Within HSE06 on r2SCAN geometries, an In atom (bonded to 6 O; 2.65 Å from the defect) at interstitial H (charge +1; as a hydroxyl; nearest metals Zn at 2.6 Å, In at 2.6 Å, In at 2.7 Å, Ga at 3.3 Å and Ga at 3.6 Å) in amorphous InGaZnO4 of low density (4.75 g/cm³) (remark: such values missed their lab check, which had only other elements; a learned potential made the glass; includes a lasting rearrangement of the glass) is found to have a quadrupole coupling C_Q of ¹¹⁵In of -154 MHz.